gaseous PtCp2, name: bis(cyclopentadienyl)platinum by G0W0@ωB97X-D3(BJ)//ωB97X-D3(BJ) (remark: not checked against measurements) => binding energy of occupied level 7 counted down from the HOMO, degenerate levels counted once 10.8 eV, binding energy of occupied level 8 counted down from the HOMO, degenerate levels counted once 12.5 eV, binding energy of occupied level 9 counted down from the HOMO, degenerate levels counted once 12.9 eV, binding energy of occupied level 10 counted down from the HOMO, degenerate levels counted once 13.2 eV, binding energy of occupied level 11 counted down from the HOMO, degenerate levels counted once 13.5 eV, binding energy of occupied level 12 counted down from the HOMO, degenerate levels counted once 13.5 eV
the aqueous cleavage of the Ge-Ge bond of Ge(OH)-Ge at a corner of a ten-atom cage cut from germanium and capped with H, as on a (111) face (a cluster model of germanium) by water, 3 further explicit waters, in pure water, associative path by LC-ωPBE-D3(BJ)/SMD//B3LYP-D4 (remark: this method missed its lab check; in ωB97M-V/SMD it lies below a neighboring minimum, so is no barrier from that side) => ΔG(separated reactants → TS1) for Ge-O formation with 2 H transfers at 25 °C 136.2 kJ/mol, Gibbs free energy of TS3 (H transfer) relative to the separated reactants at 25 °C 150.5 kJ/mol, Gibbs free energy of the fourth transition state (H transfer) relative to the separated reactants at 25 °C 143.4 kJ/mol
alpha-GaN, S_N–Li_Ga center, charge +1, spin 1, about Cs symmetry, nucleus: Ga with 4 N at 1.93 to 1.94 Å, 1.94 Å from the atom with the most spin, mean of 4 alike by HSE06 => C_Q(⁶⁹Ga) 12.0 MHz, asymmetry parameter η 0.54, Voronoi atomic spin population ρ -0.007 electrons, site-projected net spin of s character (PAW sphere) -0.006 electrons, p-orbital spin population in the atom's PAW sphere -0.011 electrons, d-orbital spin population in the atom's PAW sphere 0.009 electrons
the gas-phase protolysis Ga(C2H5)2(CH3O) + CH3OH → Ga(C2H5)(CH3O)2 + C2H6 by PBE0-D3(BJ)//ωB97X-D3(BJ) => 298 K reaction enthalpy -74.2 kJ/mol
amorphous Si4O5N2, reaction Si-O + HCl → Si-Cl + H-O of one molecule with one Si-O bond, at one 1.64 Å bond picked for a low transition state and for a low product, with the attacked Si bonded to 3 O and 1 N, and the leaving O to 2 Si at an angle of 94° to the bond by PBE0-D3(BJ) on r2SCAN+rVV10 geometries (remark: not checked against measurements; a learned potential made the glass) => energy of the pre-reaction complex relative to the gas-phase molecule and the bare glass -0.47 eV
the aqueous half-reaction [GeCl(OH)3] + 2 H⁺ + 2 e⁻ ⇌ [GeCl(OH)(H2O)2] by PBE0-D3(BJ)/SMD//B3LYP-D4 with no outer waters (remark: the same calculation in ωB97M-V/SMD missed its lab check; the method's mean absolute error on like measurements is 0.38 V) => E°_red (vs. SHE) -0.25 V
SiC (P63mc), interstitial Na at the (4,2) single Shockley stacking fault on the (0001) plane, 6H polytype, Zhdanov stacking sequence running towards the silicon face, in the +1 charge state by r²SCAN (remark: not checked against measurements) => segregation energy E_fault − E_far for the lowest site near the polar fault's middle, with E_far taken on the side where the guest's energy is lower 0.044 eV
reaction Cu(P(CH3)3)(acac)* → Cu(CH3C(O)CHC(CH2)O)(P(CH3)3)* + H* on Al-terminated θ-CuAl2(001) precovered with 1.6 acac per nm², 1.83 nm² cell, acac: acetylacetonate by harmonic transition-state theory on RPBE//rev-vdW-DF2 (remark: the surface itself rearranges; any barrier to entering the layer is left out; may be too fast, as any rise to the separated fragments isn't counted) => common logarithm of the reaction probability per surface collision from the gas phase at 300 °C, layer blocking not included -13.1
amorphous Ga-Zn oxide (Ga:Zn = 1:5), O atom (bonded to 4 Zn; 2.89 Å from the defect) at interstitial H (charge -1; as H on metal; nearest metals Zn at 1.6 Å, Ga at 2.6 Å, Zn at 2.7 Å, Zn at 3.0 Å and Ga at 3.0 Å) by HSE06 on r2SCAN geometries (remark: such values missed their lab check; a learned potential made the glass; usually not the lowest form at this charge; includes a lasting rearrangement of the glass) => ¹⁷O quadrupolar coupling constant C_Q -1.65 MHz
free-standing (111) slab of polar orthorhombic (Pca21) Hf0.5Zr0.5O2 with 6 cation layers, polar along c, Hf and Zr alternating plane by plane, 1×2 supercell, 2 OH⁻ added to the positive end and 2 H⁺ added to the negative end of the polarization, 2 La replacing Hf and 1 missing O per 91 Å² cell, dopants placed in the middle layers by r2SCAN+rVV10 (remark: not checked against measurements) => mean bond-vector displacement upon doping in cation plane 1, counted from the positive polarization face 0.03 Å, mean bond-vector displacement upon doping in cation plane 2, counted from the positive polarization face 0.06 Å, mean bond-vector displacement upon doping in cation plane 3, counted from the positive polarization face 0.21 Å, mean bond-vector displacement upon doping in cation plane 4, counted from the positive polarization face 0.23 Å, mean bond-vector displacement upon doping in cation plane 5, counted from the positive polarization face 0.06 Å, mean bond-vector displacement upon doping in cation plane 6, counted from the positive polarization face 0.02 Å
MgZnO2 (Pmc21) with Nb on 6.25% of the Mg sites (1.3×10²¹ cm⁻³), ordered alloy, periodic array of neutral dopants, at the undoped r2SCAN lattice, no spin-orbit coupling by HSE06 on r2SCAN geometries (remark: not checked against measurements) => computed average majority-spin Nb d-level energy in the gap above the valence-band edge 3.34 eV, computed E_d,min − E_V for the majority-spin Nb d level in the gap 3.32 eV, computed highest energy of the majority-spin Nb d-like gap state above the top of the valence band 3.35 eV, electron filling of the spin-majority Nb d-derived gap level 100 %, Nb-projected weight of the spin-majority Nb d gap state 80 %
wurtzite ZnO (P63mc), Li on Zn's site, charge -1, C3v symmetry, local vibrational mode: the highest of 2, 2-fold degenerate, in a phonon gap by RPBE at r2SCAN's lattice (remark: its lab check passed, but had no case like this) => harmonic vibrational frequency 353 1/cm